[r2SCAN+rVV10] Ca3VN3 (Cmcm, No. 63), titanium on the vanadium site (Ti_V), 1 out of 4: net spin moment of the cell = 1 μB, largest spin moment on one atom = 0.330 μB
[DFT (r2SCAN)] In2S2Se, freestanding sheet: lattice constant a = 3.864 Å, height between the outermost atoms = 6.177 Å
[DFT (PBEsol)] RuPt4Pd (P4/mmm), (110) surface, 5.8 Å film: surface energy = 2.41 J/m²
[mBEEF] TaMoN2(11-20) surface (P-3m1, No. 164), d_slab = 8.6 Å (remark: doubtful: it includes the strain energy of another functional's geometry): surface energy = 2.26 J/m²
[optPBE-vdW] VPd2NiGe2 (P2_1/m, No. 11) (remark: doubtful: it includes the strain energy of another functional's geometry): formation energy = -0.29 eV per atom
[hybrid DFT (HSE06)] triclinic CuWO4(110) surface, d_slab = 6.9 Å (remark: not the ground state): electron affinity = 5.14 eV
[MGGAC] ZrS2Br2 (P-1, No. 2), freestanding sheet, 2L: ionization energy = 6.70 eV
[r2SCAN+SOC] SiN2 (Pa-3, No. 205), gold on the silicon site (Au_Si), 1 out of 8: net spin moment of the cell = 0.992 μB, largest spin moment on one atom = 0.353 μB, largest orbital moment on one atom, in size = 0.038 μB